Simulation summary

- amorphous InGaZnO4, O atom (of a hydroxyl; neighbours Ga at 1.86 Å (which has 5 O), In at 2.17 Å (6 O); H at 1.035 Å; 1.03 Å from the defect) at interstitial H (charge +1; as a hydroxyl; nearest metals Ga at 2.3 Å, Zn at 2.6 Å, In at 2.8 Å, In at 2.9 Å and In at 3.0 Å): HSE06 ΔSCF on r2SCAN geometries (remark: a learned potential made the glass; includes a lasting rearrangement of the glass; without the cell's charged background, about 0.2 eV higher per unit of positive charge) ΔE_B(O 1s) with respect to the pristine-film O average 0.58 eV
- amorphous HfO2 with 6.7 OH per nm², O atom (in C2F3O2; bonded to C, and to Hf of the surface; one of 2 alike) of reacted CF3COOH (split into C2F3O2 (on Hf) and H (on O)), coverage 0.84 per nm²: HSE06 ΔSCF on r2SCAN+rVV10 geometries (remark: not checked against measurements; one small patch, and a learned potential made the glass; other products may be lower) O 1s binding energy shift relative to O bonded to C in gas-phase CF3COOH -2.64 eV